Computed values

Formula & Space group & Case & Theory & Remark & Result \\
\hline
Sr$_{2}$Au$_{2}$ZnSi$_{5}$ & Amm2 & -0.5% uniaxial strain along [100] & mBEEF & - & D(E) averaged from about 0.2 eV below to about 0.2 eV above E$_{F}$ 0.361 states/eV per atom; E$_{strained}$ − E$_{unstrained}$ 0.128 meV per atom; stress along the uniaxial loading direction (positive for tension) -0.389 GPa \\
Ca$_{2}$CoO$_{3}$ & P$\bar{3}$m1 & on the lattice of Ca2MnO3 & r2SCAN+rVV10 & doubtful: the run may have ended in a false, metastable or unconverged electronic or spin state & D(E) averaged from about 0.2 eV below to about 0.2 eV above E$_{F}$ 0.864 states/eV per atom; spin polarization ratio near the Fermi energy -100 % \\
Nb$_{5}$W$_{3}$ & P4/mmm & - & DFT-r2SCAN & - & D(E) averaged from about 0.2 eV below to about 0.2 eV above E$_{F}$ 0.868 states/eV per atom \\
MnFe2Pt3 & P2/m & on the lattice of MnFe2Ni3 & DFT-PBEsol & doubtful & D(E) averaged from about 0.2 eV below to about 0.2 eV above E$_{F}$ 1.178 states/eV per atom; spin polarization ratio near the Fermi energy 2.11 %; maximum site-projected spin moment 1.538 μB \\
BaMoN$_{2}$ & P4/nmm & on the lattice of BaSnN2 & SCAN & - & D(E) averaged from about 0.2 eV below to about 0.2 eV above E$_{F}$ 0.989 states/eV per atom \\
Hf2In2N & R-3m & at 12 GPa & DFT (LDA) & - & D(E) averaged from about 0.2 eV below to about 0.2 eV above E$_{F}$ 0.366 states/eV per atom \\
Pt$_{2}$CdZn & Pmmm & - & DFT (LDA) & - & D(E) averaged from about 0.2 eV below to about 0.2 eV above E$_{F}$ 0.221 states/eV per atom; average v$_{F}$ 10.34 10⁵ m/s \\
YScCuNi & F$\bar{4}$3m & - & DFT (LDA) & - & D(E) averaged from about 0.2 eV below to about 0.2 eV above E$_{F}$ 0.716 states/eV per atom; average v$_{F}$ 4.520 10⁵ m/s \\
η-AuSn$_{4}$ & Ccce & -0.8% uniaxial strain along [001] & DFT-PBEsol & - & D(E) averaged from about 0.2 eV below to about 0.2 eV above E$_{F}$ 0.440 states/eV per atom; E$_{strained}$ − E$_{unstrained}$ 0.368 meV per atom; stress along the uniaxial loading direction (positive for tension) -0.506 GPa \\
Nb$_{3}$V$_{2}$Cr & Cmmm & +3.6% biaxial strain in the (001) plane & DFT-PBEsol & - & D(E) averaged from about 0.2 eV below to about 0.2 eV above E$_{F}$ 1.419 states/eV per atom; E$_{strained}$ − E$_{unstrained}$ 28.27 meV per atom; mean in-plane stress σ$_{∥}$ (positive = tensile) 8.554 GPa \\
In$_{2}$Ga$_{2}$P$_{3}$Bi & R3m & - & DFT-HSE06 & - & D(E) averaged from about 0.2 eV below to about 0.2 eV above E$_{F}$ 0.034 states/eV per atom \\
ZnY$_{3}$N & Pm$\bar{3}$m & on the lattice of MgY3N & TM & - & D(E) averaged from about 0.2 eV below to about 0.2 eV above E$_{F}$ 1.015 states/eV per atom \\